| crystal | space group | system | theory | result |
|---|---|---|---|---|
| Al$_{4}$Cd$_{3}$ZnMg$_{4}$ | P$\bar{4}$3m, #215 | - | MS-PBEl | formation energy 0.07 eV per atom |
| ZrSiGe$_{2}$O$_{8}$ | Immm, #71 | at 5 GPa | SCAN0 | calculated smallest direct gap 5.889 eV |